compound, space group, system, theory, result
CdHgTe2, "P-4m2, No. 115", -, Stillinger-Weber (force field), volume 33.8 A^3/atom
AgCu2Pb, "F-43m, No. 216", at the lattice parameters of AgCu2Sn, GGA-PBE, electronic density of states near the Fermi level (within about 0.2 eV) 0.221 states/eV per atom; average v_F 11.13 10⁵ m/s
WMo2S6, "Cm, No. 8", +1.5% biaxial strain parallel to (001), PBE+D3(BJ), unit cell dimension a 5.546 Å; unit cell dimension b 9.606 Å; lattice parameter c 6.231 Å; ρ 5.951 g/cc; mean nearest-neighbor separation 2.411 Å; distance from tungsten to the closest atom in its first coordination shell 2.409 Å
CuInI4, "R-3m, No. 166", -, GGA-PBE, electronic density of states near the Fermi level (within about 0.2 eV) 0.887 states/eV per atom